DFT results

Calculations on SnCdCu$_2$Te$_2$S$_2$ in Fmm2, #42 with HSE06 hybrid DFT (remark: doubtful: it includes the strain energy of another functional's geometry) yield an energy of mixing from Cu2CdSnTe4 and Cu2CdSnS4 in the I-42m structure of 46.20 meV/atom.